Computed values

Calculations on a surface O atom (bonded to Si; accepting an H bond from N, accepting an H bond from O; 0.5 Å below the adsorbate-free surface's top heavy atom) beside reacted Zr(NEt2)4 (turned into C16H42N4Zr (with H2 from the slab, on O)) on α-cristobalite SiO2(101) surface with 4.9 single silanol groups per nm² (adsorbate coverage of 0.61 per nm²) with r²SCAN+rVV10 (remark: other products may be lower) yield a bond length O-Si of 1.58 Å, a hydrogen-bond length from H to its acceptor (accepted from O) of 1.67 Å and a hydrogen-bond length from H to its acceptor (accepted from N) of 1.60 Å.
With ωB97M-V/SMD//B3LYP-D4, we obtain for the third transition state in the aqueous oxidation of the Ge-Si bond of Ge(SiH3)(OH)2-SiH3 (a cluster model of SiGe) by H2O2 with HF (3 further explicit waters, etchant at 1 mol/L, its parts already together, multistep oxidation; at this point: Ge-Si breaks and H transfer) a Ge-Si Wiberg bond order (bond to the leaving group) of 0.62, an intrinsic atomic orbital charge on the central Ge of 0.65 e and an intrinsic atomic orbital charge on the leaving Si of 0.81 e.